PET-MAD-S 1.6 (machine-learned potential) run on TiIrZn2 (F-43m) finished: volume = 14 A^3/atom
LAK run on rhombohedral As3 B4 Ga1 Sb2 (#160) finished: electronic density of states near the Fermi level (within about 0.2 eV) = 0.159 states/eV per atom
PET-OMat-S (machine-learned potential) run on tetragonal Nb1 Ru6 Si4 W1 (#139), at 4 GPa finished: lowest optical-branch frequency at the BZ center (negative for an imaginary mode) = 66.86 cm^-1
LDA run on WCo3Si4 (R3) finished: enthalpy of formation = -0.5 eV/atom
PBEsol run on Cu2In3 (P-3m1), on the lattice of Pd2In3 finished: electronic density of states near the Fermi level (within about 0.2 eV) = 0.406 states/eV per atom, direction-averaged Drude plasma frequency = 7.556 eV, ω_p (basal plane) = 7.544 eV, intraband plasma frequency ω_p (E ∥ c) = 7.580 eV, direction-averaged ρλ = 9.744 10⁻¹⁶ Ω m², in-plane ρλ product = 9.917 10⁻¹⁶ Ω m²
HSE06 run on tetragonal Ta1 Ti1 Zn4 (#123) (remark: without LO-TO splitting) finished: highest-frequency Γ mode without LO–TO splitting = 244 cm^-1
r²SCAN run on SnGe7C4 (P3m1), +0.5% uniaxial strain along [11-20] (remark: without LO-TO splitting) finished: highest-frequency Γ mode without LO–TO splitting = 673 cm^-1
LDA run on orthorhombic Lu1 Zr3 (#25) (remark: doubtful: it includes the strain energy of another functional's geometry) finished: enthalpy of formation = 0.0 eV/atom
PET-OMat-S (machine-learned potential) run on SrMoF6 (P312), +0.8% biaxial strain in the (11-20) plane finished: volume = 18 A^3/atom
PET-MAD-S 1.6 (machine-learned potential) run on orthorhombic Au1 Ga1 Sr1 Zn2 (#44) finished: volume = 21 A^3/atom
PBEsol run on wurtz-stannite MgCu2SiS4, biaxially strained by +1.5% in the (001) plane finished: strain energy E_s = 3.667 meV/atom, ⟨σ_∥⟩ (tension positive) = 2.123 GPa
PBEsol run on Zn6SeSTe4 (I222), -2.4% biaxial strain in the (010) plane finished: strain energy E_s = 9.286 meV/atom, ⟨σ_∥⟩ (tension positive) = -2.776 GPa